## MgVF$_{6}$ [C2/m, no. 12]
r2SCAN+U results
V magnetic moment: 0.79 μ_B

## barium magnesium manganese hydride BaMg2MnH8 [P42/mmc]
DFT-r2SCAN results
ab-plane hole mass: 6.9 m0
m*$_{h}$,∥c: 4.2 m0

## Ti2TaTe6 [C2/m]
r2SCAN+rVV10 results
elastic modulus c$_{46}$: 11.0 GPa

## Ca2CeO4 [Pbam]
DFT-HSE06 results
calculated direct band gap: 4.17 eV
bandgap calculated with spin–orbit coupling (SOC): 4.05 eV

## C15H16ClN3O4 [P-1]
r2SCAN+rVV10 shifted to the HSE06 gap results
long-wavelength index of refraction: 1.76
clamped-ion dielectric permittivity ε(∞): 3.09
refractive index at 589 nm: 1.81
Δn (long-wavelength limit): 0.246
optical anisotropy Δn (589 nm): 0.290
Abbe number: 19

## Fe$_{2}$Co$_{3}$Zn [Cmmm, no. 65]
DFT-r2SCAN results
width of the hyperbolic region: 0.00 eV
average interband ε₂ between 800 and 2500 nm: 22

## RbLuZnTe$_{2}$S [Cmcm, no. 63]
DFT-HSE06 results
calculated E$_{gap}$: 2.00 eV

## Ag$_{6}$Ga$_{8}$Sn [R$\bar{3}$, no. 148]
DFT-r2SCAN results
shortest Ga–Ga distance: 2.66 angstrom
shortest Ag–Ga distance: 2.70 angstrom
shortest Ag–Sn distance: 3.01 angstrom

## Fr$_{2}$PbCl$_{4}$ [I4/mmm, no. 139]
r2SCAN shifted to the HSE06 gap with spin–orbit coupling results
RI at 589 nm (polarization ⊥ c): 2.02
refractive index for 589 nm light polarised parallel to the c-axis: 1.86

## C$_{12}$H$_{24}$CdCl$_{6}$N$_{4}$O$_{2}$ [P$\bar{1}$, no. 2]
r2SCAN+rVV10 shifted to the HSE06 gap results
refractive index at 589 nm for light polarized at 32° to b: 1.65
589 nm refractive index along an indicatrix axis inclined at 44° to a: 1.80
principal refractive index at 589 nm (axis inclined 24° to c): 1.84

## CaLaPt$_{8}$Ga$_{2}$ [P6/mmm, no. 191]
DFT-r2SCAN results
occupation n_5d per La atom: 1.9
centroid of the occupied La 5d PDOS (E$_{F}$ = 0): -3.13 eV
occupation n_4f per La atom: 0.2
centroid of the occupied La 4f PDOS (E$_{F}$ = 0): -2.03 eV
occupation n_5d per Pt atom: 9.0
centroid of the occupied Pt 5d PDOS (E$_{F}$ = 0): -3.26 eV

## K$_{5}$Li$_{2}$EuF$_{10}$ [Pnma, no. 62]
DFT-r2SCAN results
Eu magnetic moment: 5.89 μ_B

## YbMnCoGe$_{2}$ [I$\bar{4}$m2, no. 119]
DFT-r2SCAN results
Mn-projected spin moment magnitude from a calculation with spin-orbit coupling: 3.29 μ_B
Co-projected spin moment magnitude from a calculation with spin-orbit coupling: 0.93 μ_B
net spin moment with SOC: 2.41 μB per formula unit

## HfAgGe [I4/mmm, no. 139]
DFT-r2SCAN results
hafnium electric field gradient (V$_{zz}$): 2.39 ×10²¹ V/m²
asymmetry parameter η of the Hf EFG tensor: 0.00
unsigned quadrupole coupling constant (QCC) of Hf: 194 MHz
highest pure quadrupole resonance frequency of hafnium: 41.7 MHz
silver electric field gradient (V$_{zz}$): -2.98 ×10²¹ V/m²
asymmetry parameter η of the Ag EFG tensor: 0.42

## Tl$_{5}$IF$_{4}$ [C2/m, no. 12]
r2SCAN+rVV10 results
energy above the convex hull: 66 meV atom⁻¹
cohesive energy: 3.27 eV/atom
volumetric mass density: 8.42 g/cm^3
E$_{form}$ (SOC): -1.503 eV/atom

## Ba$_{3}$Ag$_{2}$Sb$_{4}$ [C2/m, no. 12]
r2SCAN+rVV10 results
bandgap calculated with spin–orbit coupling (SOC): 0.00 eV